Simulation summary

HLE17 run on Rb₂Na₂HfS₄ (C222, orthorhombic) finished: electron band mass = 1.92 m_0
r2SCAN+D3(BJ)-ATM run on K₂AuCuSe₂ (C2/m, monoclinic) finished: electron band mass = 0.39 m_0
r2SCAN+D3(BJ)-ATM run on Na₂LiInBr₂Cl₄ (P1, triclinic) finished: electron band mass = 0.81 m_0
LDA (VWN) run on Na₂LiMoF₆ (Fm-3m, cubic) finished: electron band mass = 0.58 m_0
r²SCAN run on Rb2Be2Br5Cl (Cm) finished: electron band mass = 0.39 m_0
r²SCAN run on ordered Na₀.₅Li₀.₅AgSrS₂ (Cm, monoclinic) finished: electron band mass = 0.25 m_0
GAM run on Rb₃ScAl₂Sb₃H₃ (R3, rhombohedral) finished: electron band mass = 0.86 m_0
r2SCAN+rVV10 run on CaMgIn₂I₆ (Pm, monoclinic) (remark: doubtful) finished: electron band mass = 0.56 m_0